Calculated properties

LDA run on 2H-AlP, -1.2% biaxial strain parallel to (11-20) finished: mean electron effective mass = 0.32 electron masses
r2SCAN run on hexagonal NaNbSe2 [P63/mmc], -1.2% biaxial strain parallel to (0001) finished: mean electron effective mass = 0.50 electron masses
PBE run on tetragonal SnCd4S4Se [I-4m2] finished: mean electron effective mass = 0.20 electron masses
r2SCAN run on Rb2O [R-3m] finished: mean electron effective mass = 0.36 electron masses
LDA+SOC run on rhombohedral ZnCl2 [R-3m] finished: mean electron effective mass = 0.34 electron masses
GLLB-SC run on sinoite (Si2N2O), uniaxially strained by +2.4% along [100] finished: mean electron effective mass = 0.48 electron masses
PBE run on delafossite CuTaN2 [R-3m], -3% uniaxial strain along [1-100] (remark: doubtful) finished: mean electron effective mass = 0.36 electron masses
PBEsol run on orthorhombic ordered In0.25Al0.75P0.5As0.5 [Pmm2], (010) in-plane biaxial strain of +3%, no out-of-plane cell relaxation (remark: doubtful) finished: mean electron effective mass = 0.31 electron masses
r2SCAN run on cubic Rb2LuAgI6 [Fm-3m] finished: mean electron effective mass = 0.26 electron masses
PBE run on orthorhombic ordered Ga0.5Al0.5N [Pmc21] finished: mean electron effective mass = 0.24 electron masses
PBE run on orthorhombic HfSO5 [Pnma] finished: mean electron effective mass = 0.95 electron masses
PBE run on monoclinic Cs5RbBr6 [P2/m], uniaxially strained by -0.8% along [100] finished: mean electron effective mass = 0.33 electron masses
r2SCAN+rVV10 run on trigonal InGa3Al2As6 [P3m1], -1% biaxial strain parallel to (11-20) finished: mean electron effective mass = 0.12 electron masses
PBE run on tetragonal MgSnZn2O4 [P-42m] (remark: doubtful) finished: mean electron effective mass = 0.43 electron masses
PBE run on monoclinic GaSc2BN4 [Pm], fixed GaAl2BN4 cell finished: mean electron effective mass = 0.61 electron masses
r2SCAN run on hexagonal CdS [P63mc] finished: mean electron effective mass = 0.15 electron masses [experiment: CdS (phase not stated): electron mass = 0.204 m_e (300 K, zincblende and wurtzite not distinguished)]